DFT (PBE) gives a sheet of NiI2 a mean nearest-neighbour (NN) spacing of 2.747 Å, a thickness t measured between outermost atomic centres of 3.030 Å, a length of lattice vector a of 3.969 Å and an average nearest-neighbor distance at the 3-coordinate I site of 2.747 Å.

DFT (PBE) gives PdPtSi2 [#47] (with the lattice vectors of PtPdNi2) a mean nearest-neighbour (NN) spacing of 2.632 Å and an average nearest-neighbor distance at the 12-coordinate Si site of 2.663 Å.

DFT-LDA predicts that InGaMgO4 [R3m] (+1.2% shear strain between [1-100] and [0001]) has a mean nearest-neighbour (NN) spacing of 1.962 Å, a shortest Mg–X distance (X in the first shell) of 1.955 Å and a first-shell Mg bond distance (max.) of 1.971 Å.

DFT (PBEsol) predicts that CSi7 [#38] (uniaxially strained by +1% along [010], zero transverse strain) has a mean nearest-neighbour (NN) spacing of 2.148 Å, a shortest C–X distance (X in the first shell) of 1.998 Å and a first-shell C bond distance (max.) of 2.117 Å.